Q: What does LAK on r2SCAN geometries give for an O atom (neighbours Ga at 1.89 Å (which has 4 O), In at 2.14 Å (6 O), Ga at 2.18 Å (5 O), In at 2.37 Å (6 O); 2.63 Å from the defect) at interstitial H (charge -1; as H on metal; nearest metals Ga at 1.8 Å, In at 2.0 Å, In at 2.7 Å, In at 3.1 Å and In at 3.4 Å) in In-Ga-O in the amorphous phase (In:Ga at. ratio 1:1) (remark: such values missed their lab check; a learned potential made the glass; usually not the lowest form at this charge; includes a lasting rearrangement of the glass)?
A: The quadrupole coupling C_Q of ¹⁷O is 1.69 MHz and the field-gradient asymmetry η is 0.63.

Q: What does scalar-relativistic PBE0 give for the isolated neutral Ti–Te diatomic system (ΔE = E_pair − ΣE_atom, lowest electronic state identified) (remark: not checked against measurements)?
A: The interaction energy (0.25 Å apart) is 11589.0 eV, the interaction energy (0.3 Å apart) is 7463.4 eV, the interaction energy (0.35 Å apart) is 5035.9 eV, the interaction energy (0.4 Å apart) is 3535.0 eV, the interaction energy (0.45 Å apart) is 2569.3 eV and the interaction energy (0.5 Å apart) is 1909.9 eV.